YRh2PtB [P2/m], zirconium substituting for yttrium (Zr_Y), 1/6 substitution by DFT (PBEsol) => energy of substitution 0.75 eV